Computed values

La3AlO (Pm-3m, cubic) | r²SCAN+rVV10 | ρ_calc 6.04 g cm⁻³ | energy relative to competing phases -34 meV per atom | cohesive energy of the solid 5.34 eV/atom | D(E_F) 0.48 per eV per atom
CdCrO4 (Cmcm, orthorhombic) | r2SCAN | ρ_calc 4.41 g cm⁻³ | energy relative to competing phases -109 meV per atom | cohesive energy of the solid 4.36 eV/atom; vs lab value: density 4.42 g/cm³